compound	functional	remark	density [g/cm³]
amorphous Si46Mg22Al17Zr15 oxide	r2SCAN+rVV10	a learned potential made the glass	3.08